formula; symmetry; functional; shortest distance from In to its first shell of neighbours [Å]; longest distance from In to its first shell of neighbours [Å]
In2GaYN4; Pm; r2SCAN meta-GGA; 2.156; 2.182
YScIn2N4; Cm; r2SCAN meta-GGA; 2.310; 2.396
AgIn; C2/m; r2SCAN meta-GGA; 2.850; 3.102
ordered In0.75Ga0.25P; Cm; DFT (PBE); 2.533; 2.601
In3GaP2As2; Cm; r2SCAN meta-GGA; 2.549; 2.644
In2Al5PAs6; Cm; r2SCAN meta-GGA; 2.599; 2.633
Mg3In3Si2; Pm; DFT (PBE); 2.734; 3.580
Sc5InN6; C2/m; DFT (PBE); 2.326; 2.345
Al3InN4; Cm; r2SCAN meta-GGA; 2.081; 2.122
In5GaP2Sb4; Cm; DFT (PBE); 2.571; 2.892
InGa5P6; Cm; DFT (PBE); 2.514; 2.547
InGa3Al2N6; Cm; DFT-LDA; 2.081; 2.112
ordered In0.75Ga0.25As0.5Sb0.5; Cm; r2SCAN meta-GGA; 2.637; 2.842
InGa2Al3N6; Cm; DFT (PBE); 2.102; 2.151
In4AlAs5; Cm; DFT (PBEsol); 2.624; 2.645
In4NPAs2; Cm; DFT (PBE); 2.198; 2.747
ordered In0.625Al0.375P0.875As0.125; Cm; DFT (PBEsol); 2.527; 2.599
monoclinic InGaO3; C2/m; DFT (PBEsol); 2.109; 2.245
In4Ga3As3Sb4; Cm; r2SCAN meta-GGA; 2.646; 2.828
ScCu2InO4; P2/m; DFT (PBE); 2.197; 2.231
In2GaAl3N6; Cm; DFT (PBE); 2.113; 2.193
ordered Sc0.75In0.25N; P21/m; r2SCAN meta-GGA; 2.312; 2.339
ordered InGa0.5Al0.5O3; Cm; DFT (PBEsol); 1.991; 2.322